First-principles data

r2SCAN meta-GGA gives Si on Sb's site in Al8SbAs7 (F-43m) (an ordered alloy) a Bader charge of the Si atom in charge state 0 of -2.23 e and a Bader charge of the Si atom in charge state -1 of -2.45 e.
r2SCAN meta-GGA predicts that an interstitial silicon atom in rhombohedral BaTiO3 has a Bader charge of the Si atom in charge state +4 of 3.18 e and a Bader charge of the Si atom in charge state +2 of 2.54 e.
r²SCAN+rVV10 gives a top Si atom (originally bonded to 4 O) carrying 4 SCH3 (the surface has 4 H on its O atoms) on a-SiO2, 1.4 free OH per square nanometre (1.45 nm² slab cell) (remark: a state may be metastable; one patch of a glass that a learned potential made; the site is in a strained three-membered ring; the surface is metastable, as it has a lower form) a Bader charge of the Si atom of 2.69 e, a total Bader charge of the ligands of -2.56 e, a displacement of the Si atom away from the surface of 2.89 Å and a number of unbroken bonds between the Si atom and the surface of 0.
r²SCAN+rVV10 gives an interstitial silicon atom in tellurobismuthite (Bi2Te3) a Bader charge of the Si atom in charge state +4 of 0.91 e and a Bader charge of the Si atom in charge state +2 of 0.56 e.